First-principles data

hexagonal FeMoN2 (space group P63/mmc) was studied in r2SCAN meta-GGA, where its Vzz at the Fe nucleus equals -1.79 ×10²¹ V/m², its asymmetry parameter of the electric field gradient at Fe equals 0.00, its Vzz at the Mo nucleus equals -2.94 ×10²¹ V/m², its asymmetry parameter of the electric field gradient at Mo equals 0.00, its absolute value of eQV_zz/h at the molybdenum nucleus equals 1.56 MHz and its highest zero-field quadrupole resonance frequency of the Mo nuclei equals 0.469 MHz.
monoclinic AuLa2OP2 (space group C2/m) was studied in r2SCAN meta-GGA, where its ⟨q_Bader⟩(La) equals 1.86 e, its ⟨q_Bader⟩(Au) equals -0.51 e, its ⟨q_Bader⟩(P) equals -0.93 e and its ⟨q_Bader⟩(O) equals -1.35 e.
monoclinic Br12GeMn5 (space group C2/m) was studied in r²SCAN+U+rVV10, where its minimum manganese–bromine bond distance d_min equals 2.70 Å and its minimum germanium–bromine bond distance d_min equals 2.79 Å.
tetragonal CoNiPd2 (space group P4/mmm) was studied in r2SCAN meta-GGA, where its bulk resistivity times mean free path along the axis where the product is largest equals 7.27 ×10⁻¹⁶ Ω m² and its spin polarization of the current equals 34 %.
Sr3Lu(BO3)3 (space group R-3) was studied in r2SCAN meta-GGA, where its electron effective mass for density of states calculations equals 0.49 mₑ, its effective DOS Nc (T = 300 K) equals 8.7e+18 cm⁻³, its spacing of the two lowest CBs equals 0.52 eV, its valence-band hole effective mass equals 8.5 mₑ, its hole density-of-states effective mass equals 16 mₑ and its valence band effective density of states Nv at 300 K equals 1.6e+21 cm⁻³.
Within r2SCAN meta-GGA, Pd2AgGe4 (space group R-3m) is found to have a 4d orbital population per Pd atom (occupied states) of 9.2, a centre of gravity of the occupied Pd 4d states with respect to the Fermi energy of -4.09 eV, a 4d orbital population per Ag atom (occupied states) of 9.7, a centre of gravity of the occupied Ag 4d states with respect to the Fermi energy of -5.11 eV, a 4s orbital population per Ge atom (occupied states) of 1.6 and a centre of gravity of the occupied Ge 4s states with respect to the Fermi energy of -8.41 eV.
rhombohedral Ge2Te3 (space group R-3m) was studied in r²SCAN+rVV10, where its ⟨q_Bader⟩(Ge) equals 0.41 e and its ⟨q_Bader⟩(Te) equals -0.27 e.
Within r2SCAN meta-GGA, cubic La6O12Sb4Se3 (space group Fd-3m) is found to have a splitting of the top two valence bands of 0.95 eV.
monoclinic Rb3SbTe6Tm2 (space group C2/m) was studied in HSE06 hybrid DFT (remark: 4f levels left out), where its calculated Eg equals 2.50 eV.
Within r²SCAN+U, Tl2Co(SeO4)2·6H2O (space group P21/c) is found to have an energy separation to the next valence band of the same spin of 0.00 eV and a separation of the valence-band edges of the two spin channels of 0.37 eV.
tetragonal Au2RhY (space group I4/mmm) was studied in r2SCAN meta-GGA (remark: metallic, and in good metals electrons carry most of the heat), where its electronic thermal conductivity at 300 K from the Wiedemann–Franz law (PBEsol) equals 53 W m⁻¹ K⁻¹, its B/G equals 2.71, its longitudinal sound velocity vL equals 3.96 km s⁻¹, its transverse sound velocity equals 1.97 km s⁻¹, its average elastic wave velocity vm equals 2.21 km s⁻¹, its Debye temperature θD equals 250 K and its lower limit of lattice thermal conductivity equals 0.64 W m⁻¹ K⁻¹.
Sr2MnGaS5 (space group P1) was studied in r2SCAN meta-GGA, where its incompressibility equals 47 GPa.
Within r2SCAN meta-GGA, γ-barium metaphosphate is found to have an elastic stiffness constant C44 of 37.1 GPa, an elastic stiffness constant C55 of 22.1 GPa, an elastic stiffness constant C66 of 26.6 GPa, an elastic stiffness constant C15 of -8.3 GPa, an elastic stiffness constant C25 of 0.1 GPa and an elastic stiffness constant C35 of 11.7 GPa.
Within r²SCAN+rVV10, trigonal AgCl6SeTl (space group P312) is found to have an energy above hull (E_hull) of 76 meV per atom, a cohesive energy (E_coh) of 2.45 eV per atom, a ρ_calc of 3.88 g/cc and a formation energy E_f calculated with spin–orbit coupling (SOC) of -0.640 eV per atom.
monoclinic Mn5O12V (space group C2/m) was studied in r²SCAN+U+rVV10, where its in-plane conduction-band effective mass equals 2.0 mₑ, its electron effective mass for density of states calculations equals 3.3 mₑ, its effective DOS Nc (T = 300 K) equals 1.5e+20 cm⁻³, its separation between the lowest conduction band and the next one of the same spin equals 0.01 eV, its energy separation to the opposite-spin conduction band minimum equals 0.63 eV and its valence-band hole effective mass equals 11 mₑ.
tetragonal La5Mg4Zn4 (space group I4/m) was studied in r2SCAN meta-GGA, where its imaginary part of the interband dielectric function at 3 eV equals 9.1 and its imaginary part of the interband dielectric function at 5 eV equals 4.5.